Crystal & System & Theory & Remark & Result \\
\hline
single Ir atom on freestanding graphene with a divacancy whose 4 edge carbons each bind a single H & - & HSE06+rVV10 on r2SCAN+rVV10 geometries & the same calculation in r2SCAN+rVV10 missed its lab check & energy relative to the free atom (at the transition state for passing through) -2.00 eV; energy relative to an adatom on the pristine sheet (at the transition state for passing through) -0.82 eV \\
bare (1̄11) surface of the monoclinic polymorph of ZrO₂ & ordered monolayer of the amine C18H39N (R-NH2 → RNH2*, R = octadecyl), 2.25 molecules per nm², 1 per cell & optB88-vdW on rev-vdW-DF2 geometries & not checked against measurements & reaction energy per molecule (from the uncoated surface and the gas, negative if favourable) -3.45 eV \\
rock-salt MgO & As substituting for O (As(O)), neutral, 1 unpaired electron, 1e20 defects/cm³ & PBEsol (partly with r2SCAN force constants) + T-matrix and Boltzmann transport & the same calculation in r2SCAN missed its lab check; leaves out scattering by the defect's spin or reorientation; sensitive to a small gap between the defect's levels & mean phonon-defect scattering rate (2 THz) 3.3 ns⁻¹; mean phonon-defect scattering rate (3 THz) 24 ns⁻¹; mean phonon-defect scattering rate (4 THz) 190 ns⁻¹; mean phonon-defect scattering rate (6 THz) 320 ns⁻¹; mean phonon-defect scattering rate (8 THz) 190 ns⁻¹; mean phonon-defect scattering rate (12 THz) 280 ns⁻¹ \\
amorphous MoO₃ with 4.1 OH/nm² (model of the native oxide on Mo) & reaction C3H9OSi* + H2O → C3H10OSi + OH* at a full inhibitor layer of (dimethylamino)trimethylsilane (bound by SiMe3(NMe2) + H* → SiC3H9* + C2H7N; 2.7 per nm²), 1.46 nm² cell, gas at 10 Pa & transition-state theory on r2SCAN+rVV10 & this method missed its lab check on layers' densities and losses; a higher saddle may lie on the way; one patch of a glass that a learned potential made; the loss may only thin the layer & log10 of the net rate per site in s⁻¹, ignoring competing reactions (150 °C) -1.2; log10 of the net rate per site in s⁻¹, ignoring competing reactions (250 °C) -0.6; log10 of the net rate per site in s⁻¹, ignoring competing reactions (350 °C) -0.4; log10 of the net rate per site in s⁻¹, ignoring competing reactions (450 °C) -0.2 \\